First-principles data

Q: What does PBEsol give for the band of the scissor of CH2 bonded to C and Si (one mode per cell) at the reacting site after the step O-H* + Si(nPr)Cl3 → O-Si(nPr)Cl2* + HCl on alpha-cristobalite SiO₂ (101) surface carrying 4.9 × 10¹⁴ single silanols/cm² (computational cell 1.6 nm² in area) (remark: such values missed their lab check in r2SCAN+rVV10; the product may have lower forms)?
A: The harmonic wavenumber is 1361 cm-1.

Q: What does r2SCAN+rVV10 give for a loss peak (mostly the symmetric N-H stretch of NH2 bonded to Si) in the infrared difference spectrum (after less before, reacting groups only, field normal to the surface, 20 cm-1 line width) of the step N-H* + SiMe3(NMe2) → N-SiMe3* + HNMe2 on Si(100)-(2×1), with one NH2 and one H on each dimer, and every NH2 on the same side of the row (1.2 nm² cell) (remark: the product may have lower forms)?
A: The harmonic wavenumber is 3478 cm-1.